When monoclinic SnBiP (C2/m, monoclinic) is calculated with r²SCAN+rVV10, the dNN(P–P) is 2.17 angstrom, the shortest Sn–P distance is 2.73 angstrom and the dNN(Bi–Bi) is 3.22 angstrom.

We ran r2SCAN on cubic Np2N3 (Ia-3, cubic) and found that its shortest Np–N distance is 2.26 angstrom.

When monoclinic C16H17NO4SZn (P21, monoclinic) is calculated with r²SCAN+rVV10, the shortest H–C distance is 1.08 angstrom, the shortest C–O distance is 1.25 angstrom, the shortest N–C distance is 1.30 angstrom, the dNN(C–C) is 1.36 angstrom, the shortest O–S distance is 1.53 angstrom and the shortest Zn–O distance is 1.95 angstrom.

When CsKInCl3 (C2/m) is calculated with r²SCAN+rVV10, the shortest In–Cl distance is 2.74 angstrom, the shortest K–Cl distance is 3.02 angstrom and the shortest Cs–Cl distance is 3.36 angstrom.